Calculated properties

Tm3Y2Pt4 (space group P21/c); DFT (r2SCAN); crystallographic density D_x 12.11 g/cc; energy relative to competing phases -14 meV atom⁻¹; DOS at the Fermi level 0.66 per eV per atom
tetragonal TiMo7 intermetallic (space group P4/mmm); DFT (r2SCAN); crystallographic density D_x 9.57 g/cc; energy relative to competing phases 5 meV atom⁻¹; cohesive energy 5.60 eV atom⁻¹; DOS at the Fermi level 0.49 per eV per atom
LuVO3 (space group Pnma); DFT (r2SCAN); crystallographic density D_x 8.36 g/cc; energy relative to competing phases -13 meV atom⁻¹; cohesive energy 6.77 eV atom⁻¹
cubic Hg4STe3 (space group P-43m); r2SCAN+rVV10; crystallographic density D_x 7.82 g/cc; energy relative to competing phases 33 meV atom⁻¹; cohesive energy 1.84 eV atom⁻¹; DOS at the Fermi level 0.01 per eV per atom